Rb3C6F2 (space group No. 164) was studied in DFT-r2SCAN, where its density equals 3.30 g/cm³, its energy above competing phases equals 20 meV/atom, its cohesive energy equals 5.58 eV/atom and its states at Fermi level equals 0.17 per eV per atom.
Within DFT-r2SCAN, Zn6Mn5Ge3N14 (space group No. 143) is found to have a density of 5.66 g/cm³, an energy above competing phases of 90 meV/atom, a cohesive energy of 3.97 eV/atom and a states at Fermi level of 0.26 per eV per atom.